{"compound": "MoCl5 on unpassivated, bare W(110)", "system": "not dissociated, surface concentration 0.88E14 cm-2", "method": "r²SCAN+rVV10", "remark": "at best metastable, as a reacted form is lower in r2SCAN+rVV10", "shortest bond from adsorbate Cl to surface W [Å]": 2.41, "shortest bond from adsorbate Mo to surface W [Å]": 2.63, "largest change in Mo-Cl bond length on adsorption [Å]": 0.365}